orthorhombic ScZnCsS3 in Cmcm / r2SCAN+rVV10 / magnetic moment per atom: 0.00 Bohr magnetons per atom
monoclinic Sn3TiO8 in Pc / HSE06 / magnetic moment per atom: 0.00 Bohr magnetons per atom
delafossite AlAgO2 in R-3m / r2SCAN+rVV10 / magnetic moment per atom: 0.00 Bohr magnetons per atom
Gd9Ti6TaO28 in P1 / r²SCAN (remark: the magnetic order is undecided) / magnetic moment per atom: 0.16 Bohr magnetons per atom